First-principles data

a bilayer of α-In2Se3 (fourfold side down) on α-In2Se3 (fourfold side up) sliding from AcBbA BcCaB to AcBbA CaAbC stacking, at +1% biaxial strain, sites lettered from the bottom, anions in capitals; r2SCAN+rVV10 (remark: not checked against measurements); magnitude of the electrostatic potential step across a lone α-In2Se3 layer on this lattice: 1.345 V; C11 (2D, monolayer): 72.0 N/m; C12 (2D, monolayer): 27.3 N/m